Simulation summary

MnSbO4 [Cmmm] by r2SCAN+rVV10 -> mean electron effective mass 6.80 m_e